{"formula": "TiN(111) covered by a complete O layer continuing the N sublattice, with H on one third of the O atoms", "case": "reaction RuCp2 → C10H9Ru* + H* (by C-H scission; RuCp2 = bis(cyclopentadienyl)ruthenium), 0.93 nm² cell", "xc": "r²SCAN+rVV10", "remark": "a structure isn't fully relaxed", "Bader atomic charge of the C atom taking part in the reaction, at the transition state [e]": 0.52, "Bader atomic charge of the H atom taking part in the reaction, at the transition state [e]": 0.05}
{"formula": "bare Mo(110)", "case": "reaction MoCp2H2 → C10H11Mo* + H* (by C-H scission; MoCp2H2 = bis(cyclopentadienyl)dihydridomolybdenum) at a full inhibitor layer of bis(dimethylamino)dimethylsilane (bound by SiMe2(NMe2)2 → SiC6H17N2* + ½ H2; 2.0 per nm²), 1.54 nm² cell", "xc": "r²SCAN+rVV10", "remark": "the inhibitors move aside, over an unknown barrier", "Bader atomic charge of the C atom taking part in the reaction, at the transition state [e]": -0.46, "Bader atomic charge of the H atom taking part in the reaction, at the transition state [e]": -0.16}
{"formula": "bare W(110)", "case": "reaction Ru(tmm)(CO)3 → C7H5O3Ru* + H* (by C-H scission; Ru(tmm)(CO)3 = tricarbonyl(trimethylenemethane)ruthenium) at a full inhibitor layer of 3-hexyne (bound by hexyne → C6H9* + ½ H2; 3.4 per nm²), less one molecule per cell,, 1.48 nm² cell", "xc": "r²SCAN+rVV10", "Bader atomic charge of the C atom taking part in the reaction, at the transition state [e]": -0.67, "Bader atomic charge of the H atom taking part in the reaction, at the transition state [e]": -0.11}
{"formula": "methylated amorphous SiO2 as a model for SiOCH, with 2.8 Si–CH3 nm⁻² and 1.4 OH nm⁻²", "case": "reaction [C4H9O3P]H* + RuO4 → [C4H9O3P]ORuO2(OH)* at a full inhibitor layer of butylphosphonic acid (bound by BuPO3H2 + OH* → PC4H10O3* + H2O; 0.7 per nm²), 1.45 nm² cell", "xc": "r²SCAN+rVV10", "remark": "one patch of a glass that a learned potential made; the slab may have a lower form", "Bader atomic charge of the C atom taking part in the reaction, at the transition state [e]": -0.09, "Bader atomic charge of the H atom taking part in the reaction, at the transition state [e]": 0.37}
{"formula": "otherwise H-covered (0001) surface of 4H-SiC", "case": "reaction CH3Cl(g) → CH3* + Cl* (dissociative adsorption) at two neighbouring top atoms (bare Si and bare Si), 0.98 nm² cell", "xc": "r²SCAN+rVV10", "Bader atomic charge Q(C) of the reacting atom in the transition-state structure [e]": 0.05, "Bader atomic charge Q(Cl) of the reacting atom in the transition-state structure [e]": -0.47}
{"formula": "bare Ru(0001)", "case": "reaction toluidine → C7H8N* + H* (by C-H scission; toluidine = p-toluidine), 1.01 nm² cell", "xc": "r²SCAN+rVV10", "Bader atomic charge of the C atom taking part in the reaction, at the transition state [e]": -0.11, "Bader atomic charge of the H atom taking part in the reaction, at the transition state [e]": -0.02}
{"formula": "amorphous Si3N4 with 4.3 NH2 and 4.3 NH per 100 Å² of surface", "case": "reaction N-[C4H8O]* + Hf(NMe2)4 → N-Hf(NMe2)3* + [C4H8O]NMe2* (Hf(NMe2)4 = tetrakis(dimethylamido)hafnium) at a full inhibitor layer of butanal (bound by butanal → C4H8O*; 0.9 per nm²), 1.16 nm² cell", "xc": "r²SCAN+rVV10", "remark": "one patch of a glass that a learned potential made; the slab has a lower form", "Bader atomic charge of the C atom taking part in the reaction, at the transition state [e]": 0.82, "Bader atomic charge of the Hf atom taking part in the reaction, at the transition state [e]": 2.50}
{"formula": "bare Cu(111)", "case": "reaction Hf(NMe2)4 → C8H23HfN4* + H* (by C-H scission; Hf(NMe2)4 = tetrakis(dimethylamido)hafnium) at a full inhibitor layer of methanesulfonic acid (bound by MeSO3H → CH3SO3* + ½ H2; 5.4 per nm²), 1.48 nm² cell", "xc": "r²SCAN+rVV10", "remark": "an inhibitor lifts off the surface, over an unknown barrier; an unconfirmed saddle; includes a rearrangement of the surface; the inhibitors move aside, over an unknown barrier; the reference layer relaxed to a lower form", "Bader atomic charge of the C atom taking part in the reaction, at the transition state [e]": 0.50, "Bader atomic charge of the H atom taking part in the reaction, at the transition state [e]": -0.14}
{"formula": "bare Pt(111)", "case": "reaction Ru(chd)(CO)3 → C9H7O3Ru* + H* (by C-H scission; Ru(chd)(CO)3 = tricarbonyl(1,3-cyclohexadiene)ruthenium), 1.07 nm² cell", "xc": "r²SCAN+rVV10", "remark": "its electronic state is in doubt", "Bader atomic charge of the C atom taking part in the reaction, at the transition state [e]": -0.15, "Bader atomic charge of the H atom taking part in the reaction, at the transition state [e]": 0.02}